Computed values

When TiO₂ in the rutile structure with Ti partially replaced by V and Li (3 and 1, respectively, in 16 formula units) (lowest in energy of the configurations sampled, zero-stress P1 structure, undistorted rutile axes a ≤ b, monodomain at 0 K with strain held fixed) is calculated with GGA-PBEsol (remark: the same calculation in r2SCAN+rVV10 missed its lab check; functionals disagree on whether it's polar; the field probably drives it into or near another form; the cell is polar, so this may be a frozen ferroelectric's response; undoped rutile TiO2 comes out much too soft), the permittivity between fields of ±1 MV/cm (along c) is 230, the polarization induced by 1 MV/cm (along c, in the stiffer sense) is 12.79 μC/cm², the energy density stored at 1 MV/cm (along c, in the stiffer sense) is 5.60 J/cm³, the polarization induced by 1 MV/cm (along c, in the softer sense) is 27.71 μC/cm² and the energy density stored at 1 MV/cm (along c, in the softer sense) is 15.17 J/cm³.